Within PBEsol, Al1 Ga1 Lu4 Pt4 [No. 12] is found to have a bulk elastic modulus of 133 GPa.
Within PBEsol, Al2 As1 O8 Ta1 [No. 65] is found to have a bulk elastic modulus of 224 GPa.
As1 Ga3 N1 P1 [No. 44] was studied in PBEsol, where its bulk elastic modulus equals 98 GPa.
Al1 Nb2 Ta1 [No. 123] was studied in PBEsol, where its bulk elastic modulus equals 175 GPa.
Within PBEsol, O2 Sr1 V1 [No. 12] is found to have a bulk elastic modulus of 142 GPa.
Within PBEsol, Cd1 S1 Sb4 Tl4 [No. 160] is found to have a bulk elastic modulus of 38 GPa.
In1 Mg1 Pd1 Ti1 [No. 99] was studied in PET-OMat-S (machine-learned potential), where its bulk elastic modulus equals 75 GPa.
Within PET-OMat-S (machine-learned potential), As1 Ba1 Si1 [No. 187] is found to have a bulk elastic modulus of 42 GPa.